{"formula": "amorphous Si3N4 surface with 4.3 NH2 nm⁻² and 4.3 NH nm⁻²", "case": "MoO2Cl2 adsorbed on a full inhibitor layer of CF3COOH (bound by CF3COOH + NH2* → C2O2F3* + NH3; 3.4 per nm²), less one molecule per cell,, in-plane cell area 1.16 nm², pressure of the gas 10 Pa", "xc": "transition-state theory on r²SCAN+rVV10", "remark": "not checked against measurements; one patch of a glass that a learned potential made; the slab has a lower form; with estimated vibrations", "log10 of the equilibrium fractional coverage by the intact molecule, ignoring reactions (400 °C)": -6.4}
{"formula": "Sn_In with added H near the a-HfO2/a-In2O3 interface", "case": "in the amorphous In2O3, 3.0 Å away from interface 1", "xc": "TASK", "remark": "one site in one model; shallow levels aren't counted; includes a wider rearrangement of the stack", "stable charge with the Fermi level at the VBM of amorphous In2O3 [e]": 4, "stable charge with the Fermi level at the CBM of amorphous In2O3 [e]": 2}
{"formula": "P-doped 3C-SiC (F-43m) with 6.25% of the Si sites substituted (3.0×10²¹ cm⁻³)", "case": "neutral dopants arranged periodically, fixed undoped r2SCAN cell, without spin-orbit interaction", "xc": "DFT (r2SCAN)", "remark": "the same calculation in HSE06 missed its lab check", "optical effective mass (undoped host with as many electrons in rigid bands) [m_e]": 0.413, "unscreened plasma energy (undoped host with as many electrons in rigid bands) [eV]": 3.18}
{"formula": "Si dangling bond back-bonded to three C atoms near the Al2O3/4H-SiC(0001) interface", "case": "0.9 Å into the 4H-SiC from interface 1, the Si face, (0001), of 4H-SiC against Al2O3, total charge +1, reaction: among the atoms of Si-H + H in a bond of the channel, a step that breaks C-H, Si-H and Al-O and forms O-H", "xc": "hybrid DFT (HSE06)", "remark": "one path at one site in one model; a more direct path may be much lower; an end point may not be fully relaxed; more than one step, with one saddle converged; not checked against measurements", "energy of the transition state relative to the neutral dangling bond alone, H2 in the gas and a hole at the valence edge of 4H-SiC [eV]": -1.06}
{"formula": "dissociative electron attachment to gas-phase Mo(C6H6)(CO)3 producing Mo(C6H6)(CO)2⁻ and CO", "xc": "B2GP-PLYP-D3(BJ)//ωB97X-D3(BJ)", "remark": "not checked against measurements", "thermochemical threshold energy at 0 K [eV]": 1.01}
{"formula": "amorphous indium-gallium oxide (1:2 In:Ga)", "case": "O atom (neighbours Ga at 1.86 Å (which has 3 O), Ga at 1.88 Å (4 O), In at 2.25 Å (6 O); 2.88 Å from the defect) at an O vacancy (charge +1; the missing O was bonded to 1 In and 2 Ga; nearest metals Ga at 1.8 Å, Ga at 1.9 Å, In at 2.0 Å, Ga at 3.0 Å and Ga at 3.3 Å)", "xc": "HSE06 on r²SCAN geometries", "remark": "a learned potential made the glass; this form is never the stable one in HSE06", "net s spin on the atom (in its PAW sphere) [electrons]": 0.007, "net p spin on the atom (in its PAW sphere) [electrons]": 0.046}
{"formula": "Si(100)-(2×1), with one H on each dimer atom", "case": "etch step (*Ge)(*Si)(*SiH)SiH + HCl(g) → (*Ge)(*SiH)SiHCl + *SiH (HCl breaking the Si-Si back bond; Ge in place of one of the site's Si neighbours), 1.18 nm² cell", "xc": "rev-vdW-DF2//r²SCAN+rVV10", "remark": "r2SCAN+rVV10 missed its lab check on barriers; a higher saddle may lie on the way; other bonds change too", "activation barrier (from the adsorbed state) [eV]": 1.40, "transition-state energy (relative to the separated reactants) [eV]": 1.23, "reverse barrier [eV]": 1.47, "overall barrier (largest rise from any state to a later one) [eV]": 1.40}
{"formula": "unsupported 12-cation-layer slab model of the (10-10) surface of α-Al2O3 (corundum, R-3c)", "case": "indexed with a = 4.8 Å, b = 4.8 Å, c = 13.0 Å, coverage of 6 H2O per 62 Å² on each surface", "xc": "r²SCAN+rVV10", "remark": "not checked against measurements", "effective coordination number in cation layer 1 (counted from the surface, mean of both faces)": 5.9, "effective coordination number in cation layer 2 (counted from the surface, mean of both faces)": 5.7, "effective coordination number in cation layer 3 (counted from the surface, mean of both faces)": 5.8, "effective coordination number in cation layer 4 (counted from the surface, mean of both faces)": 5.8, "effective coordination number in cation layer 5 (counted from the surface, mean of both faces)": 5.8, "effective coordination number in cation layer 6 (counted from the surface, mean of both faces)": 5.8}
{"formula": "Si_Ni substitutional defect at the Σ7 (321)[-111] symmetric tilt GB in NiAl (CsCl type)", "case": "replacing Ni at the most open boundary site, coverage of one solute atom per 0.92 nm²", "xc": "DFT (r2SCAN)", "remark": "not checked against measurements", "segregation energy from a substitutional site in bulk NiAl (negative if bound) [eV]": -1.33}
{"formula": "an isolated pair of neutral Mg and Au atoms", "case": "lowest electronic state found, classical scattering by the repulsive part of the potential, by centre-of-mass energy", "xc": "scalar-relativistic Hartree-Fock", "remark": "not checked against measurements", "momentum-transfer cross section (at 100 eV) [Å²]": 3.96, "momentum-transfer cross section (at 300 eV) [Å²]": 2.39, "momentum-transfer cross section (at 1000 eV) [Å²]": 1.23, "momentum-transfer cross section (at 3000 eV) [Å²]": 0.616}
{"formula": "an O vacancy near the interface of amorphous Al2O3 on amorphous SiO2", "case": "0.6 Å into the amorphous Al2O3 from interface 1, at a site bonded to 1 Al + 1 Si", "xc": "HISS", "remark": "one site in one model; a lower structure may be missing; the same calculation in HSE06 missed its lab check", "effective correlation energy U (charge +1) [eV]": -1.25}
{"formula": "elementary step CH2C* → CH2* + C* on TaSi2(10-12) with Si termination", "xc": "RPBE//rev-vdW-DF2", "remark": "not checked against measurements; the surface itself rearranges", "reaction energy (each species adsorbed separately) [eV]": 0.72}